Computed values

We ran DFT-LDA on LiMoPO5 (Pnma) (-0.5% biaxial strain in the (100) plane) and found that its density of electronic states g(E) within roughly 0.4 eV on either side of the Fermi level is 0.270 states/eV per atom, its spin polarisation of the electronic states near the Fermi level is 11.91 %, its largest single-site spin moment (m_max) is 0.767 μB, its strain energy per atom is 0.533 meV/atom and its avg. in-plane stress (+ = tension) is -1.658 GPa.
When AgC12 (No. 191) is calculated with GFN1-xTB (tight binding), the mean atomic volume is 11.2 Å³ per atom.